First-principles data

* monoclinic HfO2, defect pair of a hydrogen interstitial and a hafnium vacancy defect (H_i–Vac_Hf), net spin 1 μB at charge -2 and 0 μB at charge -3: HSE06 + one-dimensional multiphonon theory (remark: one charge is never the lowest (negative U); the carrier changes its orbital on the way; one vibration describes it poorly; the host also self-traps holes; from an extrapolated curve; near or past the s-wave limit, so it only shows fast capture; depends on where the coupling is taken; such values missed their lab check badly, and real capture can be far faster) direct NMP hole capture cross section, 300 K, charge state -3 6.8e-13 cm², direct NMP hole capture cross section, 150 K, charge state -3 1.2e-12 cm², direct NMP hole capture cross section, 450 K, charge state -3 4.9e-13 cm², nonradiative hole capture coefficient at 300 K, direct multiphonon emission, for a centre initially in charge state -3 4.5e-06 cm³/s, Ea of the hole-capture cross-section σp(T) around 300 K (initial charge state q = -3) -0.02 eV
* InGaZnO4 in P2/m, No. 10, defect pair of an oxygen self-interstitial and a tungsten atom occupying an indium lattice site (O_i–W_In), with its cations ordered, on the In site with 6 O neighbours at a mean 2.19 Å, net spin 0 μB at charge +1 and 1 μB at charge 0, in a metastable form at charge +1: HISS + one-dimensional multiphonon theory with HSE06 coupling (remark: other routes probably dominate; such values missed their lab check badly, and real capture can be far faster) direct non-radiative multiphonon capture cross-section for electrons at 300 K, defect initially in charge state +1 1.2e-13 cm²
* wurtzite GaN in P63mc, Cd on Ga's site next to a vacancy of Ga, net spin 0 μB at charge 0 and 1 μB at charge -1, in a metastable form at charge -1: HISS + one-dimensional multiphonon theory with HSE06 coupling (remark: the same atoms are lower as another defect; a lower electronic state was found; depends on where the coupling is taken; such values missed their lab check badly, and real capture can be far faster) direct non-radiative multiphonon capture cross-section for electrons at 300 K, defect initially in charge state 0 1.9e-17 cm²
* bixbyite In2O3 in Ia-3, Ga on In's site next to a vacancy of In, on the In site with 6 O neighbours at a mean 2.18 Å and the In site with 6 O neighbours at a mean 2.19 Å, net spin 1 μB at charge -2 and 0 μB at charge -3, in a metastable form at charge -2: DD-r2SCAN + one-dimensional multiphonon theory with HSE06 coupling (remark: one charge is never the lowest (negative U); the host also self-traps holes; from an extrapolated curve; such values missed their lab check badly, and real capture can be far faster) direct NMP hole capture cross section, 300 K, charge state -3 3.1e-17 cm²
* wurtzite AlN in P63mc, Cl on N's site, net spin 1 μB at charge +1 and 0 μB at charge 0, in a metastable form at charge 0: HSE06 + one-dimensional multiphonon theory (remark: near or past the s-wave limit, so it only shows fast capture; such values missed their lab check badly, and real capture can be far faster) direct non-radiative multiphonon capture cross-section for electrons at 300 K, defect initially in charge state +1 1.4e-13 cm², direct non-radiative multiphonon capture cross-section for electrons at 150 K, defect initially in charge state +1 2.1e-13 cm², direct non-radiative multiphonon capture cross-section for electrons at 450 K, defect initially in charge state +1 1.3e-13 cm², Cn (300 K, direct multiphonon capture, defect charge q = +1 before capture) 3e-06 cm³/s, Ea of the electron capture cross section around 300 K, defect initially in charge state +1 -0.01 eV
* HfZrO4 in Pc, No. 7, lanthanum atom occupying a zirconium lattice site (La_Zr), net spin 2 μB at charge +1 and 1 μB at charge 0: HISS + one-dimensional multiphonon theory with HSE06 coupling (remark: the same atoms are lower as another defect; the host also self-traps holes; near or past the s-wave limit, so it only shows fast capture; such values missed their lab check badly, and real capture can be far faster) direct NMP hole capture cross section, 300 K, charge state 0 1.8e-14 cm²
* hexagonal BN, carbon atom occupying a nitrogen lattice site (C_N), net spin 0 μB at charge +1 and 1 μB at charge 0: HISS + one-dimensional multiphonon theory with HSE06 coupling (remark: such values missed their lab check badly, and real capture can be far faster) direct NMP hole capture cross section, 300 K, charge state 0 3.3e-15 cm²
* 4H-SiC, iron atom occupying a silicon lattice site (Fe_Si), on the hexagonal site of Si, net spin 3 μB at charge +1 and 4 μB at charge 0: HSE06 + one-dimensional multiphonon theory (remark: the spin is unsure; from an extrapolated curve; such values missed their lab check badly, and real capture can be far faster) direct NMP hole capture cross section, 300 K, charge state 0 9.6e-15 cm², direct NMP hole capture cross section, 150 K, charge state 0 1.3e-14 cm², direct NMP hole capture cross section, 450 K, charge state 0 8.4e-15 cm², nonradiative hole capture coefficient at 300 K, direct multiphonon emission, for a centre initially in charge state 0 8.7e-08 cm³/s, Ea of the hole-capture cross-section σp(T) around 300 K (initial charge state q = 0) -0.01 eV
* ZnO, defect pair of a zinc vacancy defect and a nitrogen atom occupying an oxygen lattice site (Vac_Zn–N_O), net spin 0 μB at charge +3 and 1 μB at charge +2, in a metastable form at charge +2: r2SCAN + one-dimensional multiphonon theory with HSE06 coupling (remark: it has rearranged away from the named sites; the same atoms are lower as another defect; one charge is never the lowest (negative U); from an extrapolated curve; such values missed their lab check badly, and real capture can be far faster) direct non-radiative multiphonon capture cross-section for electrons at 300 K, defect initially in charge state +3 8.4e-15 cm²
* beta-Si3N4, defect pair of a hydrogen interstitial and a germanium atom occupying a silicon lattice site (H_i–Ge_Si), net spin 1 μB at charge -2 and 0 μB at charge -3, in a metastable form at charge -2: r2SCAN + one-dimensional multiphonon theory with HSE06 coupling (remark: it has rearranged away from the named sites; one charge is never the lowest (negative U); the pair isn't bound at some charges; the repulsion is overstated; such values missed their lab check badly, and real capture can be far faster) direct non-radiative multiphonon capture cross-section for electrons at 300 K, defect initially in charge state -2 9.5e-21 cm²
* Si, defect pair of a silicon self-interstitial and a substitutional boron dopant (Si_i–B_Si), net spin 1 μB at charge 0 and 0 μB at charge -1: HISS + one-dimensional multiphonon theory with HSE06 coupling (remark: one charge is never the lowest (negative U); such values missed their lab check badly, and real capture can be far faster) direct non-radiative multiphonon capture cross-section for electrons at 300 K, defect initially in charge state 0 1.4e-14 cm²
* GaAs, defect pair of an arsenic vacancy defect and an oxygen atom occupying an arsenic lattice site (Vac_As–O_As), net spin 0 μB at charge 0 and 1 μB at charge -1: HSE06 + one-dimensional multiphonon theory (remark: one charge is never the lowest (negative U); the same atoms are lower as another defect; such values missed their lab check badly, and real capture can be far faster) direct non-radiative multiphonon capture cross-section for electrons at 300 K, defect initially in charge state 0 4.9e-16 cm², direct non-radiative multiphonon capture cross-section for electrons at 150 K, defect initially in charge state 0 3e-16 cm², direct non-radiative multiphonon capture cross-section for electrons at 450 K, defect initially in charge state 0 4.9e-16 cm², Cn (300 K, direct multiphonon capture, defect charge q = 0 before capture) 2.3e-08 cm³/s, Ea of the electron capture cross section around 300 K, defect initially in charge state 0 0.01 eV
* α-Al2O3 in R-3c, No. 167, tantalum interstitial (Ta_i), net spin 2 μB at charge -1 and 1 μB at charge -2, in a metastable form at charge -1: DD-r2SCAN + one-dimensional multiphonon theory with HSE06 coupling (remark: one charge is never the lowest (negative U); such values missed their lab check badly, and real capture can be far faster) direct non-radiative multiphonon capture cross-section for electrons at 300 K, defect initially in charge state -1 9.4e-23 cm²
* α-quartz SiO2 in P3221, F on O's site next to interstitial H, net spin 1 μB at charge -1 and 0 μB at charge -2: r2SCAN + one-dimensional multiphonon theory with HSE06 coupling (remark: it has rearranged away from the named sites; one charge is never the lowest (negative U); the pair isn't bound at some charges; one vibration describes it poorly; the repulsion is overstated; such values missed their lab check badly, and real capture can be far faster) direct non-radiative multiphonon capture cross-section for electrons at 300 K, defect initially in charge state -1 3.5e-20 cm²
* GaP, iridium atom occupying a gallium lattice site (Ir_Ga), net spin 1 μB at charge +1 and 0 μB at charge 0: HSE06 + one-dimensional multiphonon theory (remark: the spin is unsure; such values missed their lab check badly, and real capture can be far faster) direct NMP hole capture cross section, 300 K, charge state 0 8.9e-17 cm², direct NMP hole capture cross section, 150 K, charge state 0 9.2e-18 cm², direct NMP hole capture cross section, 450 K, charge state 0 3e-16 cm², nonradiative hole capture coefficient at 300 K, direct multiphonon emission, for a centre initially in charge state 0 1.3e-09 cm³/s, Ea of the hole-capture cross-section σp(T) around 300 K (initial charge state q = 0) 0.08 eV
* rutile (TiO2), titanium vacancy defect (Vac_Ti), net spin 1 μB at charge -3 and 0 μB at charge -4: r2SCAN + one-dimensional multiphonon theory with HSE06 coupling (remark: one charge is never the lowest (negative U); one charge would lose its carrier to a band; depends on the cell's size; such values missed their lab check badly, and real capture can be far faster) direct non-radiative multiphonon capture cross-section for electrons at 300 K, defect initially in charge state -3 1.9e-20 cm²
* monoclinic ZrO2, barium atom occupying a zirconium lattice site (Ba_Zr), net spin 1 μB at charge +1 and 0 μB at charge 0: HISS + one-dimensional multiphonon theory with HSE06 coupling (remark: the same atoms are lower as another defect; the host also self-traps holes; near or past the s-wave limit, so it only shows fast capture; such values missed their lab check badly, and real capture can be far faster) direct NMP hole capture cross section, 300 K, charge state 0 5.3e-14 cm²
* Ge, defect pair of a substitutional nitrogen dopant and a substitutional boron dopant (N_Ge–B_Ge), net spin 0 μB at charge 0 and 1 μB at charge -1: r2SCAN + one-dimensional multiphonon theory with HSE06 coupling (remark: the pair isn't bound at some charges; from an extrapolated curve; other routes probably dominate; such values missed their lab check badly, and real capture can be far faster) direct non-radiative multiphonon capture cross-section for electrons at 300 K, defect initially in charge state 0 1.8e-14 cm², direct NMP hole capture cross section, 300 K, charge state -1 5.6e-17 cm²
* alpha-quartz GeO2 in P3_121, No. 152, aluminum atom occupying a germanium lattice site (Al_Ge), net spin 1 μB at charge 0 and 0 μB at charge -1: HSE06 + one-dimensional multiphonon theory (remark: the carrier moves to other atoms on the way, and a lower barrier may exist; near or past the s-wave limit, so it only shows fast capture; depends on where the coupling is taken; such values missed their lab check badly, and real capture can be far faster) direct NMP hole capture cross section, 300 K, charge state -1 1.2e-14 cm², direct NMP hole capture cross section, 150 K, charge state -1 1.9e-14 cm², direct NMP hole capture cross section, 450 K, charge state -1 1.3e-14 cm², nonradiative hole capture coefficient at 300 K, direct multiphonon emission, for a centre initially in charge state -1 4.6e-08 cm³/s, Ea of the hole-capture cross-section σp(T) around 300 K (initial charge state q = -1) -0.01 eV
* C in Fd-3m, interstitial C, net spin 1 μB at charge -1 and 0 μB at charge -2, in a metastable form at charge -1: HSE06 + one-dimensional multiphonon theory (remark: other routes probably dominate; such values missed their lab check badly, and real capture can be far faster) direct non-radiative multiphonon capture cross-section for electrons at 300 K, defect initially in charge state -1 1.4e-20 cm², direct non-radiative multiphonon capture cross-section for electrons at 150 K, defect initially in charge state -1 1.5e-21 cm², direct non-radiative multiphonon capture cross-section for electrons at 450 K, defect initially in charge state -1 4.7e-20 cm², Cn (300 K, direct multiphonon capture, defect charge q = -1 before capture) 2.4e-13 cm³/s, Ea of the electron capture cross section around 300 K, defect initially in charge state -1 0.08 eV
* rutile SnO2 in P4_2/mnm, No. 136, gold atom occupying a tin lattice site (Au_Sn), net spin 0 μB at charge +1 and 1 μB at charge 0: HISS + one-dimensional multiphonon theory with HSE06 coupling (remark: other routes probably dominate; such values missed their lab check badly, and real capture can be far faster) direct NMP hole capture cross section, 300 K, charge state 0 5.1e-22 cm²
* cubic BAs in F-43m, No. 216, scandium atom occupying a boron lattice site (Sc_B), net spin 1 μB at charge +1 and 0 μB at charge 0: r2SCAN + one-dimensional multiphonon theory with HSE06 coupling (remark: it has rearranged away from the named sites; one charge would lose its carrier to a band; such values missed their lab check badly, and real capture can be far faster) direct NMP hole capture cross section, 300 K, charge state 0 9.5e-17 cm²